| formula | symmetry | case | method | remark | result |
|---|---|---|---|---|---|
| 5-layer stack of WSe2 in AbA CaC BcB AbA BaB stacking | - | stacking sequence read from the bottom up, capital letters denote anions | DFT-LDA | not checked against measurements | average electrostatic potential at the atoms of layer 2 relative to those of layer 1 (layers numbered from the bottom) 77.9 mV; average electrostatic potential at the atoms of layer 3 relative to those of layer 2 (layers numbered from the bottom) 65.4 mV; average electrostatic potential at the atoms of layer 4 relative to those of layer 3 (layers numbered from the bottom) 64.5 mV; average electrostatic potential at the atoms of layer 5 relative to those of layer 4 (layers numbered from the bottom) -12.1 mV |
| bare RuAl(110) surface | - | surface Ru atom (bonded to H, 6 Al and 4 Ru; 0.1 Å above the adsorbate-free surface's top heavy atom; one of 2 alike) beside reacted BuSH (split into C4H9S (on Ru) and H (on Ru)), at a coverage of 1.00/nm² | PBEsol ΔSCF on r2SCAN+rVV10 geometries | its lab check passed, but had no case like this; its calibration, in a metal, may not carry over; other products may be lower | Ru 3d5/2 BE (vs. E_F, one-point calibration to experiment) 278.62 eV |
| amorphous phase of In-Ga-Zn-O with 1:3:2 cation stoichiometry | - | O atom (neighbours Ga at 1.87 Å (which has 4 O), Zn at 2.00 Å (5 O), In at 2.12 Å (5 O)), pristine structure from quench run 1, 1 eV line broadening, absolute energy scale set by the measured peak of ZnO | r2SCAN with a full core hole | not checked against measurements; a learned potential made the glass | absolute height of the 1st of 3 peaks in the oxygen K-edge absorption spectrum 1.13 Mb; O K-edge XAS intensity at the top of peak 2 of 3 (as a cross section) 0.63 Mb; oxygen K-edge X-ray absorption cross section at peak 3 of 3 0.77 Mb |
| amorphous phase of In-Ga-Zn-O with 3:2:1 cation stoichiometry | - | O atom (bonded to 1 In, 1 Ga and 1 Zn; 2.91 Å from the defect) at an O vacancy (charge +2; the missing O was bonded to 2 In and 1 Zn; nearest metals In at 2.3 Å, In at 2.6 Å, Zn at 2.8 Å, Ga at 2.9 Å and Ga at 3.4 Å) | r²SCAN | not checked against measurements; a learned potential made the glass; without the cell's charged background, about 0.2 eV higher per unit of positive charge; with the core hole its sign may differ | initial-state chemical shift of the O 1s binding energy from its mean in the defect-free film -0.19 eV; initial-state oxygen 1s core-electron binding energy minus that of the same atom without the defect 0.54 eV |
| gallium mononitride (GaN) | - | nearest-neighbor N_i–Al_Ga pair, 0 charge state, S = 1/2, symmetry close to C1 | PBEsol on HSE06 geometries | - | total aluminum spin population 0.01 electrons; total gallium spin population 0.08 electrons; total nitrogen spin population 0.91 electrons |
| dissociation of adsorbed SiCl2 into adsorbed SiCl and Cl on Si-precovered Rh(111) (15.9 Si atoms per nm²) | - | surface cell area 1.01 nm² | harmonic transition-state theory on r2SCAN+rVV10//rev-vdW-DF2 | the same calculation in rev-vdW-DF2 missed its lab check on clean surfaces' barriers; the slab's lower magnetic state isn't used | log10(k_f/s⁻¹) at 200 °C 8.6; log10(k_f/s⁻¹) at 300 °C 9.3; log10(k_f/s⁻¹) at 400 °C 9.7; log10 of the reverse rate coefficient in s⁻¹ per surface site at 300 °C, for unit coverages of the reacting species 9.6; log10 of the fraction of gas-phase collisions with the surface that lead to reaction at 300 °C 0.0 |
| the reaction CH3CHC* → CH2CHC* + H* on Si-terminated tetragonal MoSi2(112) | - | - | harmonic transition-state theory on RPBE//rev-vdW-DF2 | the surface itself rearranges | log10(k_f/s⁻¹) at 200 °C 8.0; log10(k_f/s⁻¹) at 300 °C 8.9; log10(k_f/s⁻¹) at 400 °C 9.5 |
| a Si dangling bond (backed by three Si) near the interface of Al2O3 on Si(001) | - | 0.6 Å into the Si from interface 2, the lower (001) face of Si against Al2O3 | HSE | one site in one model; this method missed its lab check | isotropic Si-29 hyperfine coupling constant of the atom with the largest spin density, charge state 0 -276.8 MHz |
| perovskite (CaTiO3)_8 containing 2 Ca-site La and 2 Ti-site Ga | - | unstressed Pm structure, one quasi-random configuration, a ≤ b ≤ c in pseudocubic notation | r2SCAN+rVV10 | not checked against measurements; the perovskite cell's tilts and polarity may come from its cation order; the cell is polar, so this may be a frozen ferroelectric's response; includes local shifts around the defects | point-charge polarization with formal ionic charges 2.2 μC/cm2 |
| polar orthorhombic ZrO2 with Si substituting for 6.25% of the cations | - | coherent with the (111) plane of the polar phase at -1% biaxial strain, in its own most stable orientation, one SQS supercell (Zr30Si2O64) | DFT-LDA | not checked against measurements | shortest pseudocubic lattice parameter 4.969 Å; second-longest pseudocubic lattice parameter 4.982 Å; pseudocubic long-axis length 5.228 Å |
| supported Ru_3 cluster on a single layer of MoSe2 | - | most stable cluster geometry obtained, surface reaction not included | rev-vdW-DF2 | the same calculation in r2SCAN+rVV10 missed its lab check | cluster binding energy per atom vs. separated adatoms on the surface (positive = bound) 0.93 eV; energy per atom relative to the bulk metal 3.43 eV; mean adsorption energy per atom relative to free atoms (positive = exothermic) 3.73 eV |
| a-Si3N4 slab terminated by NH2 (4.3 nm⁻²) and NH (4.3 nm⁻²) | - | reaction [CH3O3S]* + Ru(tmm)(CO)3 → [CH3O3S]Ru(tmm)(CO)2* + CO (Ru(tmm)(CO)3 = tricarbonyl(trimethylenemethane)ruthenium) at a full inhibitor layer of methanesulfonic acid (bound by MeSO3H + NH2* → CH3SO3* + NH3; 3.4 per nm²), less one molecule per cell,, 10 Pa gas pressure, 1.16 nm² cell | transition-state theory on optB88-vdW//r2SCAN+rVV10 | not checked against measurements; an unconfirmed saddle; its edge-sharing tetrahedra may be unusually reactive; one patch of a glass that a learned potential made; the slab has a lower form; with estimated vibrations | log10 of the site-normalized net reaction rate in s⁻¹ at 150 °C, with competing channels neglected -13.3; log10 of the site-normalized net reaction rate in s⁻¹ at 250 °C, with competing channels neglected -10.8; log10 of the site-normalized net reaction rate in s⁻¹ at 350 °C, with competing channels neglected -9.1 |
| gaseous BH2(NH3)⁺ | - | singlet, cation of: amminedihydridoboron | ωB97X-D3(BJ) | - | q_Hirshfeld(B) 0.37 e; Hirshfeld charge per terminal H on the central B atom 0.00 e; net Hirshfeld charge on coordinated NH₃ 0.64 e |
| exposed (010) plane of ZrO2 in the polar orthorhombic Pca21 structure | - | polar axis c, with water at a chemical potential of -1.0 eV from a free molecule's energy at 0 K, lowest termination found | r2SCAN+rVV10 | not checked against measurements | water coverage 7.5 H2O per nm² |
| Cl + Mo system (two neutral atoms in free space) | - | head-on impact, CM-frame energies, lowest electronic state obtained | scalar-relativistic PBE0 | not checked against measurements | minimum interatomic separation R_min in a collision at 1 eV 1.736 Å; minimum interatomic separation R_min in a collision at 3 eV 1.668 Å; minimum interatomic separation R_min in a collision at 10 eV 1.516 Å; minimum interatomic separation R_min in a collision at 30 eV 1.301 Å; minimum interatomic separation R_min in a collision at 100 eV 1.031 Å; minimum interatomic separation R_min in a collision at 300 eV 0.795 Å |
| anatase (titanium(IV) oxide) | - | N_O | r2SCAN with HSE06 band edges | the host's gap is unsure; this method missed its lab check | (4+/-) defect level above the top of the valence band 1.85 eV; (4+/-) defect level below the bottom of the conduction band 1.78 eV |
| copper disulphide (CuS2) | Pnnm, orthorhombic | - | GGA-PBEsol | not checked against measurements | combined area of the spin-up and spin-down Fermi surfaces 25.7 Å⁻²; average Fermi velocity 6.22 ×10⁵ m/s; electronic density of states at the Fermi energy, N(E_F) 0.417 states/(eV atom) |
| aqueous oxidation of the Si-C bond of Si(OH)3-CH3 (a cluster model of a low-k organosilicate) by peracetic acid | - | explicit solvation by 3 extra waters, 1 molar etchant, oxidation in more than one elementary step | ωB97M-V/SMD//B3LYP-D4 | this method missed its lab check; probably too high, as this functional overestimates saddles with a long O-O bond | Gibbs energy of activation at 25 °C taken as the largest increase from the reactants or any preceding minimum 160.8 kJ mol⁻¹; log10 of the per-bond transition state theory rate in s⁻¹ at 25 °C in 1 M etchant -15.4; log10 k_Eyring (second order, per bond, k in L mol⁻¹ s⁻¹, dilute limit, 25 °C) -15.4 |
| OH- and H-passivated Si(100)-2×1 (one of each per dimer, OH lining one side of the row and H the other) | - | C atom (in a molecule with no bond to the surface; bonded to H and 2 C; one of 5 alike) of intact adsorbed aniline, at a coverage of 0.85/nm² | PBEsol ΔSCF on r2SCAN+rVV10 geometries | - | E_B(C 1s) (adsorbate-free surface E_vac = 0, calibrated to one experimental line) 289.25 eV |
| zinc-blende GaAs | F-43m | interstitial Ni, net spin 1 μB at charge +1 and 0 μB at charge 0, in a metastable form at charge 0 | DD-r2SCAN | such values missed their lab check | Franck–Condon shift d_FC in charge state +1, from the geometry of charge state 0 0.07 eV; Franck–Condon shift d_FC in charge state 0, from the geometry of charge state +1 0.67 eV |
| beta-Ga2O3 | C2/m | interstitial N, charge +1, spin 1, about Cs symmetry | PBEsol on HSE06 geometries | - | total gallium spin population 0.12 electrons; total nitrogen spin population 0.99 electrons; total oxygen spin population 0.89 electrons |
| amorphous SiO2 with 1.4 free OH per nm² | - | etch step (*O)2SiF2 + HF(g) → (*O)SiF3 + *OH (HF breaking the Si-O back bond; once the site has reacted with 1 HF), at the Si that starts bonded to F at 1.58, F at 1.58, O at 1.59 and O at 1.60 Å, whose 1.60 Å bond breaks, 1.45 nm² cell | HSE06-D3(BJ)//r2SCAN+rVV10 | one patch of a glass that a learned potential made; one site of one small amorphous model; the surface is metastable, as it has a lower form | calculated thin-slab energy gap before the reaction step, taking surface states into account 7.01 eV; E_HOMO (slab, before reaction, vs. vacuum) -9.08 eV; energy of the lowest unoccupied state of the initial slab, referenced to vacuum -2.07 eV; calculated E_g of the thin slab at the TS, surface states included 6.98 eV; calculated E_gap (thin slab, incl. surface states, products adsorbed) 7.09 eV |
| Cl + Pt system (two neutral atoms in free space) | - | lowest-energy state found, separate α and β spatial orbitals | scalar-relativistic r2SCAN | - | number of excess majority-spin electrons at a distance of 0.3 Å 1; number of excess majority-spin electrons at a distance of 0.35 Å 1; number of excess majority-spin electrons at a distance of 0.4 Å 1; number of excess majority-spin electrons at a distance of 0.45 Å 1; number of excess majority-spin electrons at a distance of 0.5 Å 1; number of excess majority-spin electrons at a distance of 0.6 Å 1 |
| the reaction MoN(CO)2* → MoN(CO)* + CO* on Mo/N-terminated β-Mo2N(001) | - | - | rev-vdW-DF2 | this method missed its lab check; the barrier may be far too high, as the path may not begin at the reactant's lowest pose; the saddle is mainly another motion than the bond's breaking | E_a from the adsorbed reactant 0.63 eV |